DFT results

Formula & Symmetry & System & Functional & Result \\
\hline
ZnCuAgGeTe4 & I-4, #82 & Ga_Zn center, 1-in-5 replacement & DFT-PBEsol & density of states within about 0.4 eV of the Fermi level 0.210 states/eV per atom \\
Ni6PtGe & P-6m2, #187 & neutral V_Ni center (site 2 of 2), 24 atoms per supercell & DFT-r2SCAN & density of states within about 0.4 eV of the Fermi level 1.029 states/eV per atom; spin polarisation near the Fermi level -52.97 %; net spin moment of the cell 10.39 μB; largest spin moment on one atom 0.629 μB \\
Ni5Al3 & Cmmm & Pt substituting for Ni (next to 6 Al and 7 Ni), 1 in 20 & DFT-PBEsol & density of states within about 0.4 eV of the Fermi level 0.445 states/eV per atom \\
MgNi2SbO6 & R3 & - & DFT-HSE06 & density of states within about 0.4 eV of the Fermi level 0.154 states/eV per atom; spin polarisation near the Fermi level 100 %; largest spin moment on one atom 1.563 μB \\
MoSi2-type PdTi2 & - & - & rev-vdW-DF2 & density of states within about 0.4 eV of the Fermi level 0.780 states/eV per atom \\
SnFe5 & P-3m1, #164 & neutral V_Fe center (next to 11 Fe and 3 Sn), 36 atoms per supercell & DFT-HSE06 & density of states within about 0.4 eV of the Fermi level 0.299 states/eV per atom; spin polarisation near the Fermi level -22.99 %; net spin moment of the cell 80.43 μB; largest spin moment on one atom 3.160 μB \\
Sc2Se & P-3m1 & neutral Se vacancy, 27-atom cell & HISS & density of states within about 0.4 eV of the Fermi level 0.840 states/eV per atom \\
Ca3Sr7 & P-1, #2 & Y_Sr center (site 2 of 4), 1-in-21 replacement & DFT-PBEsol & density of states within about 0.4 eV of the Fermi level 1.423 states/eV per atom \\